[r2SCAN+rVV10 with HSE06 band edges] Mg₂BrCl₃ (R-3m, rhombohedral), substitutional Li on the Mg site (LiMg), Wyckoff site 3a, x = 0, y = 0, z = 0 (remark: further charges may be stable): zero phonon line (electron capture at charge 0) = 5.00 eV, relaxation energy (electron capture at charge 0) = 1.58 eV, mean phonon energy (electron capture at charge 0) = 32 meV, lower bound on the Huang Rhys factor (electron capture at charge 0) = 49.8, classical barrier to nonradiative capture (electron capture at charge 0) = 1.85 eV, emission peak if radiative (electron capture at charge 0) = 3.42 eV
[r2SCAN+rVV10 with HSE06 band edges] MgSnAsP (I2₁2₁2₁, orthorhombic), substitutional Eu on the Mg site (EuMg): zero phonon line (electron capture at charge +1) = 1.20 eV, relaxation energy (electron capture at charge +1) = 0.20 eV, mean phonon energy (electron capture at charge +1) = 17 meV, lower bound on the Huang Rhys factor (electron capture at charge +1) = 11.5, classical barrier to nonradiative capture (electron capture at charge +1) = 1.26 eV, emission peak if radiative (electron capture at charge +1) = 1.00 eV
[r2SCAN with HSE06 band edges] YAl₇N₈ (Cm, monoclinic), N on the Al site (NAl), 4b (0.25, 0.26, 0.51) (remark: further charges may be stable): zero phonon line (hole capture at charge -1) = 2.47 eV, relaxation energy (hole capture at charge -1) = 0.47 eV, mean phonon energy (hole capture at charge -1) = 140 meV, classical barrier to nonradiative capture (hole capture at charge -1) = 2.09 eV, emission peak if radiative (hole capture at charge -1) = 1.99 eV, emission width at 300 K (hole capture at charge -1) = 0.61 eV
[r2SCAN with HSE06 band edges] Y₆WO₁₂ (R-3, rhombohedral), interstitial Y (Yᵢ) (remark: further charges may be stable): zero phonon line (hole capture at charge +2) = 2.89 eV, relaxation energy (hole capture at charge +2) = 0.93 eV, emission peak if radiative (hole capture at charge +2) = 1.96 eV, emission width at 300 K (hole capture at charge +2) = 0.65 eV
[r2SCAN with HSE06 band edges] double perovskite Sr₂SmSbO₆, substitutional N on the O site (NO), reduced coordinates (0.27, 0.69, 0.04), position 4e: zero phonon line (electron capture at charge 0) = 3.16 eV, relaxation energy (electron capture at charge 0) = 1.09 eV, mean phonon energy (electron capture at charge 0) = 52 meV, lower bound on the Huang Rhys factor (electron capture at charge 0) = 21.0, classical barrier to nonradiative capture (electron capture at charge 0) = 0.98 eV, emission peak if radiative (electron capture at charge 0) = 2.07 eV
[r2SCAN with HSE06 band edges] 6H-RbMgF₃, substitutional Ba on the Rb site (BaRb), 2b (0, 0, 0.25) (remark: further charges may be stable): zero phonon line (hole capture at charge 0) = 8.67 eV, relaxation energy (hole capture at charge 0) = 1.65 eV, mean phonon energy (hole capture at charge 0) = 41 meV, lower bound on the Huang Rhys factor (hole capture at charge 0) = 40.7, classical barrier to nonradiative capture (hole capture at charge 0) = 7.47 eV, emission peak if radiative (hole capture at charge 0) = 7.02 eV
[r2SCAN with HSE06 band edges] Ca2Al2O5 (Fmmm), Mg on Al's site, site 8g at 0.32 0 0 (remark: further charges may be stable): zero phonon line (electron capture at charge 0) = 4.36 eV, relaxation energy (electron capture at charge 0) = 1.13 eV, mean phonon energy (electron capture at charge 0) = 64 meV, lower bound on the Huang Rhys factor (electron capture at charge 0) = 17.5, classical barrier to nonradiative capture (electron capture at charge 0) = 2.31 eV, emission peak if radiative (electron capture at charge 0) = 3.23 eV
[DD-RSH-CAM] MgNb2O6 (Pbcn), O vacancy, site 8d at 0.08 0.12 0.59 (remark: further charges may be stable): zero phonon line (hole capture at charge +1) = 4.22 eV, relaxation energy (hole capture at charge +1) = 1.28 eV, mean phonon energy (hole capture at charge +1) = 81 meV, lower bound on the Huang Rhys factor (hole capture at charge +1) = 15.8, classical barrier to nonradiative capture (hole capture at charge +1) = 1.69 eV, emission peak if radiative (hole capture at charge +1) = 2.94 eV